First-principles data

Crystal; Symmetry; System; Method; Result
Pd7Al3; C2/m; -; r2SCAN meta-GGA; average DOS within approximately ±0.2 eV of the Fermi level 0.286 states/eV per atom
FeCo2PtN; P4/mmm; +1% biaxial strain in the (001) plane; TPSS; "average DOS within approximately ±0.2 eV of the Fermi level 0.656 states/eV per atom; spin polarization ratio near the Fermi energy -67.04 %; maximum atom-resolved spin moment 2.558 μ_B"
YCo2NiGa4; R-3m; -1.5% uniaxial strain along [0001]; r²SCAN+rVV10; "average DOS within approximately ±0.2 eV of the Fermi level 0.523 states/eV per atom; E_strain 1.615 meV per atom; longitudinal stress in uniaxial tension (+) or compression (−) -2.366 GPa"
Ag2 Li1; Fd-3m; -; r2SCAN meta-GGA; average DOS within approximately ±0.2 eV of the Fermi level 0.307 states/eV per atom
Ge1 In1 Mg2 Sr1; I4mm; P = 4.5 GPa; optB88-vdW; average DOS within approximately ±0.2 eV of the Fermi level 0.250 states/eV per atom
ordered Sr0.25Ca0.75Cu; P3m1; uniaxially strained by +2% along [1-100]; r²SCAN+SOC; average DOS within approximately ±0.2 eV of the Fermi level 0.519 states/eV per atom
C2 Os1 U2; I4/mmm; (001)-plane biaxial strain: +3.6%; DFT (PBEsol); "average DOS within approximately ±0.2 eV of the Fermi level 1.583 states/eV per atom; maximum atom-resolved spin moment 0.154 μ_B; E_strain 43.86 meV per atom; ⟨σ∥⟩ (tension positive) 12.86 GPa"
Co1 Fe2 Ge1; P4/mmm; -; DFT-LDA; "average DOS within approximately ±0.2 eV of the Fermi level 0.813 states/eV per atom; Fermi-surface average of vF 1.980 10⁵ m/s; spin polarization ratio near the Fermi energy -67.42 %; maximum atom-resolved spin moment 2.322 μ_B"
Ag1 Co4 Ru5; P4/mmm; -; r2SCAN meta-GGA; "average DOS within approximately ±0.2 eV of the Fermi level 1.204 states/eV per atom; spin polarization ratio near the Fermi energy -0.82 %; maximum atom-resolved spin moment 1.542 μ_B"
B2 Ca1 S6 Y1; R-3; -; r2SCAN meta-GGA; average DOS within approximately ±0.2 eV of the Fermi level 0.704 states/eV per atom
Hg1 I1; Pm-3m; P = 0.5 GPa; DFT-LDA; "average DOS within approximately ±0.2 eV of the Fermi level 0.328 states/eV per atom; Fermi-surface average of vF 8.714 10⁵ m/s"
Ge3 Hf4 Si1 Ti2; Amm2; uniaxially strained by +1.2% along [100]; DFT-LDA; average DOS within approximately ±0.2 eV of the Fermi level 0.917 states/eV per atom